Computed values

Within HSE06, the Al–Al complex (Al_{Si}–Al_{Si}) in sinoite (Si₂N₂O) (charge +1, spin 3/2, about C1 symmetry, nucleus: N with 1 Si at 1.74 Å and 2 Al at 1.86 to 1.88 Å, with the most spin) is found to have a principal ¹⁴N hyperfine value (smallest in size) of -3.38 MHz, a principal ¹⁴N hyperfine value (middle in size) of -4.33 MHz, a principal ¹⁴N hyperfine value (largest in size) of 33.7 MHz and a core-polarization part of the isotropic ¹⁴N hyperfine coupling of -13.0 MHz.

The complex formed by a H interstitial and a vanadium substitutional on Si in 4H-SiC (4H polytype, charge -2, spin 1, on the quasi-cubic site of Si, about Cs symmetry, nucleus: Si with 4 C at 1.82 to 1.91 Å, 3.08 Å from the atom with the most spin, mean of 2 alike) was studied in DD-PBE0 on HSE06 geometries, where its net spin on the atom (in its Voronoi cell) equals 0.006 electrons.

Within HSE06, an O vacancy with added N near the interface of amorphous SiO2 on amorphous InGaZnO4 (3.3 Å into the amorphous InGaZnO4 from interface 1) (remark: one site in one model; includes a wider rearrangement of the stack; a lower structure may be missing; the passivant doesn't stay bonded at the defect; an unsure charge correction; not checked against measurements) is found to have a passivation reaction energy (negative if exothermic) exchanging atoms with N2 molecules (Fermi level at mid-gap of amorphous InGaZnO4) of -1.09 eV and a passivation reaction energy (negative if exothermic) from NH3, releasing 3/2 H2 (Fermi level at mid-gap of amorphous InGaZnO4) of 0.02 eV.

Within ωB97M-V//ωB97X-D3(BJ), the product complex of the gas-phase ligand exchange BBr3 + Al(CH3)2Cl → BBr2Cl + Al(CH3)2Br (singlet) (remark: not checked against measurements) is found to have an enthalpy at 298 K relative to the separated reactants of -43.2 kJ/mol.

Within r2SCAN, the H–C complex (Hᵢ–C_{O}) in HfO₂ (Pca2₁, No. 29) (charge +1, at a 3-fold site of O, C1 symmetry, local vibrational mode: the 2nd highest of 4, a bend or wag of H across its bond to C) is found to have a harmonic wavenumber of 1240 cm-1, a harmonic wavenumber (D in place of the defect's H) of 921 cm-1, a harmonic wavenumber (¹³C in place of ¹²C at the defect's C) of 1238 cm-1 and a harmonic wavenumber (¹⁸O in place of ¹⁶O at an O 1.57 Å from the defect's C) of 1238 cm-1.

Within r2SCAN on HSE06 geometries, the Si–Be complex (Si_{B}–Be_{B}) in h-BN (P6₃/mmc, No. 194) (at the measured lattice, charge +1, spin 1/2, about C1 symmetry, nucleus: Si with 4 N at 1.63 to 1.99 Å, part of the defect, 4.06 Å from the atom with the most spin) is found to have a net spin on the atom (in its Voronoi cell) of 0.000 electrons.

A Ga atom (bonded to 4 O; 3.56 Å from the defect) at an O vacancy holding one H (charge -1; as H on metal; the missing O was bonded to 2 Ga and 1 Zn; nearest metals Ga at 1.5 Å, Ga at 1.7 Å, Zn at 2.3 Å, Ga at 3.2 Å and Ga at 3.3 Å) in amorphous In-Ga-Zn-O (In:Ga:Zn = 1:3:2) was studied in HSE06 on r2SCAN geometries (remark: such values missed their lab check; a learned potential made the glass; metals trap two of the electrons, and in HSE06 such forms are almost never as stable as charge +1), where its quadrupole coupling C_Q of ⁷¹Ga equals -8.4 MHz.

A Se monovacancy (V_{Se}) in zinc blende ZnSe (M_tot = 1 μ_B at q = +1, M_tot = 0 μ_B at q = 0) was studied in DD-r2SCAN (remark: one charge is never the lowest (negative U); from an extrapolated curve; such values missed their lab check), where its relaxation energy (charge +1, from the geometry of charge 0) equals 1.35 eV.

Within HSE06, the vacancy–Ti complex (V_{O}–Ti_{Hf}) in zircon-type HfSiO₄ (charge -2, spin 1, about Cs symmetry, nucleus: O with 1 Si at 1.69 Å and 2 Hf at 2.14 to 2.22 Å, 3.97 Å from the atom with the most spin) is found to have an isotropic ¹⁷O hyperfine coupling a of 3.97 MHz, an axial ¹⁷O hyperfine coupling b (A∥ = a + 2b) of -0.20 MHz, a quadrupole coupling eQVzz/h of ¹⁷O of -2.68 MHz, a field-gradient asymmetry η of 0.82, a net spin on the atom (in its Voronoi cell) of -0.001 electrons and a net s spin on the atom (in its PAW sphere) of -0.001 electrons.

the gas-phase oxidative addition RhCp(CO) + SiHCl3 → RhH(SiCl3)Cp(CO) was studied in ωB97M-V//ωB97X-D3(BJ) (remark: this method missed its lab check on transition metals' reaction enthalpies), where its reaction enthalpy at 298 K equals -233.5 kJ/mol, its Gibbs energy of reaction at 100 °C and 1 bar equals -164.1 kJ/mol, its Gibbs energy of reaction at 200 °C and 1 bar equals -144.7 kJ/mol, its Gibbs energy of reaction at 300 °C and 1 bar equals -125.3 kJ/mol and its Gibbs energy of reaction at 400 °C and 1 bar equals -106.0 kJ/mol.

the reaction Ni(iPr-dad)2* → Ni(iPr-dad)* + iPr-dad* on Al/Ni-terminated NiAl(110) precovered with 0.6 iPr-dad per nm² (1.64 nm² cell, iPr-dad: 1,4-diisopropyl-1,4-diazabutadiene) was studied in r2SCAN+rVV10//rev-vdW-DF2 (remark: the same calculation in rev-vdW-DF2 missed its lab check on clean surfaces' barriers; the path may rise further; only an estimate, as no saddle converged), where its activation barrier from the adsorbed reactant equals 0.76 eV.

Within r2SCAN+rVV10, a bilayer of MoSiGeN4 (N-Si-N-Mo-N-Ge-N from the bottom) on MoSiGeN4 (N-Ge-N-Mo-N-Si-N from the bottom) sliding from AbBcBbA BcCaCcB to AbBcBbA CaAbAaC stacking (sites lettered from the bottom, anions in capitals) (remark: this method missed its lab check) is found to have a width of a shear domain wall (Frenkel-Kontorova model) of 6.57 nm.

CH₃CH₂CHC(ads) → CH₃CHCHC(ads) + H(ads) on C54-TiSi₂(131) (Si/Ti termination, a < b < c) was studied in rev-vdW-DF2, where its C-H distance in the transition state (breaking bond) equals 1.60 Å, its magnitude of the transition state's imaginary frequency (rigid slab) equals 804 cm-1, its net Bader charge on the adsorbate in the transition state equals -1.70 e and its zero-point correction to the forward barrier equals -0.16 eV.

Within PBE0-D3(BJ)/SMD//B3LYP-D4, HF-induced Si–Si bond breaking in water at a SiH₂-Si edge position of the H-passivated Si10 cage mimicking Si(100) (with 3 extra explicit water molecules and 1 M etchant, via an associative route) (remark: this method missed its lab check; the change with temperature is unreliable; rough, as its top isn't a saddle) is found to have a log10 of the Eyring rate per bond in s⁻¹ (80 °C, 1 mol/L of etchant) of -2.9.

An O atom (bonded to 3 In and 1 Zn; 3.90 Å from the defect) at interstitial H (charge +1; as a hydroxyl; nearest metals In at 2.7 Å, In at 2.8 Å, Zn at 2.8 Å, In at 2.9 Å and In at 3.1 Å) in amorphous In-Zn oxide (In:Zn = 2:1) was studied in r2SCAN (remark: such values missed their lab check; a learned potential made the glass; the sign means little, as η is near 1), where its quadrupole coupling C_Q of ¹⁷O equals -1.50 MHz and its field-gradient asymmetry η equals 0.91.

A W substitutional on In (W_{In}) in zinc blende InP (charge state q = 0, spin S = 1/2) was studied in r2SCAN, where its displacement of W from the lattice site equals 0.00 Å.

InAlP₂ (P-4m2) with a substitutional Zn concentration of 6.8×10²⁰/cm³ (6.25% of In lattice sites) (non-SOC calculation, ordered alloy host at its undoped r2SCAN lattice constants, periodic neutral impurity array) was studied in HSE06 on r2SCAN geometries (remark: not checked against measurements), where its Fermi level below the valence band edge (undoped host with as many holes in rigid bands) equals 0.219 eV and its density of states at the Fermi level (undoped host with as many holes in rigid bands) equals 6.5e+21 per eV per cm³.

The Ge–Au complex (Ge_{Si}–Au_{Si}) in diamond cubic Si (Fd3̄m, No. 227) (charge +1, spin 1, about Cs symmetry, nucleus: Si with 3 Si at 2.34 to 2.37 Å and 1 Au at 2.43 Å, 2.43 Å from the atom with the most spin, mean of 2 alike) was studied in r2SCAN on HSE06 geometries (remark: the ground state is unsure), where its net spin on the atom (in its Voronoi cell) equals 0.231 electrons.

An O atom (bonded to 4 Zn; 3.08 Å from the defect) at an O vacancy with one H 2.2 Å away (charge -1; as H on metal; the missing O was bonded to 1 In and 3 Zn; the metals nearest to the vacant site are Zn at 1.6 Å, In at 1.9 Å, Zn at 2.1 Å, Zn at 2.2 Å and Zn at 3.2 Å) in amorphous indium zinc oxide with an atomic In:Zn ratio of 1:3 was studied in LAK on r2SCAN geometries (remark: such values missed their lab check; a learned potential made the glass; the structure isn't a minimum in HSE06; it may ionize in a larger cell; metals trap two of the electrons, and in HSE06 such forms are almost never as stable as charge +1), where its quadrupole coupling C_Q of ¹⁷O equals 3.02 MHz.

Within PBEsol, polar orthorhombic (Pca21) ZrO₂ with Si on 3.12% of the cation sites and Sn on 3.12% of the cation sites (stress-free, single Zr₃₀SiSnO₆₄ special quasirandom structure, collective polarization reversal through the Pbcm intermediate with oxygen crossing the cation planes) (remark: not checked against measurements) is found to have a switching barrier of 149.5 meV per formula unit, an energy of the reversed state relative to the start, with the dopants left in place of 1.8 meV per formula unit and a spontaneous polarization (half the charge switched along c) of 78.3 μC/cm².

Within ωB97M-V//ωB97X-D3(BJ), gaseous Nb(iPr)F3 (name: trifluoro(isopropyl)niobium) (remark: not checked against measurements; a ground state's spin is unsure) is found to have an adiabatic electron affinity (the anion is rearranged) of 1.03 eV.

Within PBE0-D3(BJ)//ωB97X-D3(BJ), gaseous W(PF3)4 (name: tetrakis(trifluorophosphine)tungsten) (remark: not checked against measurements) is found to have a vertical ionization energy of 8.78 eV, an adiabatic ionization energy of 8.21 eV, a vertical electron affinity of 2.26 eV, an adiabatic electron affinity of 2.61 eV and an anion vertical detachment energy of 2.94 eV.

Within HSE06-D3(BJ)//r2SCAN+rVV10, the reaction ZrI* + F* + HI(g) → ZrI2* + HF(g) at the added Zr atom (originally bonded to 6 F) on β-phase ZrF₄(100) with a single added ZrF₄ unit (1.54 nm^2 surface supercell) (remark: not checked against measurements) is found to have a reaction energy of the ligand's uptake of 0.21 eV.

One impact of a neutral 35 eV Ar atom on β-Si₃N₄(0001), bare and reconstructed (normal incidence, aimed at a point 0.1 Å from the middle of the widest gap between the top atoms, trajectory passing 0.24 Å from N 1.7 Å below the top and 1.54 Å from Si 1.9 Å below the top, slab at 0 K, depth measured down from the host's highest atom, negative above it) was studied in r2SCAN molecular dynamics (remark: one trajectory, not a mean), where its kinetic energy of the projectile (at 1 fs) equals 35.02 eV, its kinetic energy of the projectile (at 6 fs) equals 34.70 eV, its kinetic energy of the projectile (at 11.1 fs) equals 32.27 eV, its kinetic energy of the projectile (at 16.6 fs) equals 21.17 eV, its kinetic energy of the projectile (at 17.9 fs) equals 17.76 eV and its kinetic energy of the projectile (at 25.7 fs) equals 5.00 eV.

the aqueous cleavage of the B-O bond of BF2-OSi(OH)3 (a cluster model of borosilicate glass) by OH⁻ with N(CH3)4⁺ (3 further explicit waters, etchant at 1 mol/L, its parts already together, an alternative to the lowest path found, associative path) was studied in ωB97M-V/SMD//B3LYP-D4 (remark: this method missed its lab check; rough, as a constrained structure stands in for a saddle), where its Gibbs energy barrier at 25 °C (largest rise from the reactants or any minimum reached first) equals 106.6 kJ/mol.

S on O's site in rutile SnO2 (P42/mnm) (charge +1, spin 1/2, about C2v symmetry, nucleus: O with 3 Sn at 2.06 to 2.08 Å, 2.98 Å from the atom with the most spin, mean of 4 alike) was studied in PBEsol on HSE06 geometries (remark: this charge is never the stable one), where its isotropic ¹⁷O hyperfine coupling a equals -3.94 MHz, its axial ¹⁷O hyperfine coupling b (A∥ = a + 2b) equals -6.86 MHz, its quadrupole coupling eQVzz/h of ¹⁷O equals 5.90 MHz and its net spin on the atom (in its Voronoi cell) equals 0.044 electrons.

Li on Zr's site in HfZrO4 (P21) (an ordered alloy) was studied in r2SCAN with HSE06 band edges (remark: the host's gap may be too narrow; the carriers probably lie mostly on the host's atoms), where its transition level above valence band (+2/+1) equals 0.81 eV, its transition level below conduction band (+2/+1) equals 4.89 eV, its transition level above valence band (+1/-1) equals 1.19 eV, its transition level below conduction band (+1/-1) equals 4.51 eV, its transition level above valence band (-1/-3) equals 1.57 eV and its transition level below conduction band (-1/-3) equals 4.14 eV.

The S–Ge complex (S_{N}–Ge_{Al}) in wurtzite AlN (P6₃mc, No. 186) (lowest formation energy configuration for each q) was studied in r2SCAN (remark: the pair may not be bound; not checked against measurements), where its transition level above valence band (+2/0) equals 3.25 eV, its pressure coefficient of the transition level's height above the valence band (+2/0) equals 13 meV/GPa and its pressure coefficient of the transition level's depth below the conduction band (+2/0) equals 29 meV/GPa.

Within harmonic transition-state theory on rev-vdW-DF2, SiH₃CH₃* dissociation into SiH₂CH₃* and H* on Si-terminated Mo₃Si(110) with 17.7 preadsorbed F atoms per nm² (cell cross-section 1.35 nm^2) (remark: this method missed its lab check on clean surfaces' barriers; the surface itself rearranges; the layer rearranges into a higher form than its reference, and a lower one may exist) is found to have a log10 of the forward rate constant in s⁻¹ (200 °C) of -17.8, a log10 of the forward rate constant in s⁻¹ (300 °C) of -12.8, a log10 of the forward rate constant in s⁻¹ (400 °C) of -9.2 and a log10 of the reaction probability per collision from the gas (300 °C, if the layer doesn't block it) of -25.6.

Within rev-vdW-DF2, outward diffusion of N at the stepped Ru(10-15) surface (the most weakly bound atom of an adsorbed layer of 9.9 N atoms/nm² (10 per cell), with the others left on the surface, from its most stable site 2.15 to 4.3 Å deep to that up to 2.15 Å deep) (remark: not checked against measurements) is found to have an overall barrier (without zero-point energy) of 1.07 eV, a zero-point correction to the barrier of 0 eV and a rate prefactor (300 °C) of 6e+12 s⁻¹.

A Ga atom (with a share of the trapped electrons; neighbours O at 1.95, 1.97 and 2.05 Å; nearest metal Ga at 2.46 Å; 1.43 Å from the defect) at an O vacancy (charge 0; the missing O was bonded to 3 Ga; nearest metals Ga at 1.4 Å, Ga at 1.5 Å, Ga at 2.8 Å, Ga at 3.2 Å and Ga at 3.3 Å) in non-crystalline Ga₂O₃ was studied in HSE06 ΔSCF on r2SCAN geometries (remark: not checked against measurements; a learned potential made the glass), where its core-level Ga 2p binding-energy shift (relative to its element's mean in the defect-free film) equals 0.00 eV.

[Zn(C₂H₂N₃)(C₂H₃N₃)(H₂O)₄]⁺(aq) (octahedral, singlet, ligand bound by 2 ring N, protonated at ring N; ligand, in any protonation state: 1,2,4-triazole) was studied in B3LYP-D4/C-PCM with no outer waters, where its shortest bond length from Zn to the ligand's ring N equals 2.054 Å, its longest bond length from Zn to the ligand's ring N equals 2.122 Å, its shortest bond length from Zn to water equals 2.184 Å and its longest bond length from Zn to water equals 2.197 Å.